| Compound | System | Theory | Remark | Result |
|---|---|---|---|---|
| α-cristobalite SiO2(101) with 4.9 single silanols per nm² | band of the O-H stretch of OH bonded to Hf (the 2nd highest in wavenumber of 3 such; one mode per cell) at the reacting site before the step Hf-O-H* + Hf(NMe2)4 → Hf-O-Hf(NMe2)3* + HNMe2 (earlier: HfCl4 binds at O-H and loses Cl as HCl, then H2O replaces the grafted group's Cl with OH, releasing HCl (three times)), 1.6 nm² cell | DFT (PBEsol) | not checked against measurements; rough, from few k-points | I_IR per cell (in-plane, x + y) 140 km/mol |
| hydroxylated monoclinic HfO2(-111), with 2.3 terminal OH and 2.3 bridging OH per nm² | band of the C-C stretch of CH3 bonded to C (mixed with the rock of CH3 bonded to C; bend of CH bonded to two C and Ru; the lower in wavenumber of 2 such; one mode per cell) at the reacting site after the step O-H* + Ru(EtCp)(dmpd) → O-Ru(EtCp)* + Hdmpd (dmpd = 2,4-dimethylpentadienyl), 1.3 nm² cell | DFT (PBEsol) | the product may have lower forms | average length of the bonds undergoing the stretching vibration 1.519 Å |